Simulation summary

Task: estimate the r²SCAN ΔSCF result for an In atom (neighbours O at 2.08, 2.09, 2.12, 2.17 and 2.22 Å; nearest metal Zn at 3.02 Å; 2.47 Å from the defect) at an O vacancy (charge +2; the missing O was bonded to 2 In and 2 Ga; nearest metals In at 2.2 Å, In at 2.5 Å, Ga at 2.5 Å, Ga at 2.6 Å and In at 3.0 Å) in amorphous In-Ga-Zn-O (In:Ga:Zn = 2:1:1) (remark: not checked against measurements; a learned potential made the glass; includes a lasting rearrangement of the glass; without the cell's charged background, about 0.2 eV higher per unit of positive charge).
Answer: core-level In 3d binding-energy shift (relative to its element's mean in the defect-free film) 0.12 eV

Task: estimate the HSE06 ΔSCF on r²SCAN geometries result for an In atom (neighbours O at 2.10, 2.11, 2.15, 2.17 and 2.29 Å; nearest metal Zn at 3.02 Å; 2.97 Å from the defect) at interstitial H (charge +1; as a hydroxyl; nearest metals Ga at 2.5 Å, In at 2.8 Å, In at 2.9 Å, In at 3.0 Å and In at 3.0 Å) in low-density non-crystalline InGaZnO₄ (mass density 4.75 g/cm³) (remark: not checked against measurements; a learned potential made the glass; includes a lasting rearrangement of the glass; without the cell's charged background, about 0.2 eV higher per unit of positive charge).
Answer: core-level In 3d binding-energy shift (relative to its element's mean in the defect-free film) 0.53 eV

Task: estimate the r²SCAN ΔSCF result for an In atom (with a share of the trapped electrons; neighbours O at 2.10, 2.16, 2.25 and 2.43 Å; nearest metal In at 2.86 Å; 1.75 Å from the defect) at an O vacancy (charge 0; the missing O was bonded to 3 In; nearest metals In at 1.8 Å, In at 1.8 Å, In at 2.5 Å, In at 3.4 Å and In at 3.7 Å) in In₂O₃ (amorphous) (remark: not checked against measurements; a learned potential made the glass).
Answer: core-level In 3d binding-energy shift (relative to its element's mean in the defect-free film) 0.08 eV

Q: What does r²SCAN ΔSCF give for an In atom (neighbours O at 2.04, 2.07, 2.12, 2.17 and 2.18 Å; nearest metal Zn at 2.98 Å; 2.54 Å from the defect) at interstitial H (charge +1; as a hydroxyl; nearest metals Ga at 2.5 Å, In at 2.5 Å, In at 2.5 Å, Zn at 2.7 Å and In at 3.3 Å) in amorphous In-Ga-Zn-O (In:Ga:Zn = 4:1:1) (remark: not checked against measurements; a learned potential made the glass; without the cell's charged background, about 0.2 eV higher per unit of positive charge)?
A: The core-level In 3d binding-energy shift (relative to its element's mean in the defect-free film) is 0.31 eV.

Q: What does LAK ΔSCF on r²SCAN geometries give for a random atom in amorphous In-Ga-Zn oxide (In:Ga:Zn = 10:1:1) (defect-free) (remark: not checked against measurements; a learned potential made the glass)?
A: The core-level In 3d binding-energy shift (relative to its element's mean in the defect-free film, mean over 8 sites) is 0.05 eV, the core-level In 3d binding-energy shift (relative to its element's mean in the defect-free film, lowest of 8 sites) is -0.16 eV, the core-level In 3d binding-energy shift (relative to its element's mean in the defect-free film, highest of 8 sites) is 0.32 eV, the scatter (1σ) of the core-level In 3d binding-energy shift (over 8 sites) is 0.18 eV, the core-level In 3d binding-energy shift (relative to its element's mean in the defect-free film, mean over the 4 sites where it's bonded to 5 O) is 0.13 eV and the core-level In 3d binding-energy shift (relative to its element's mean in the defect-free film, mean over the 4 sites where it's bonded to 6 O) is -0.02 eV.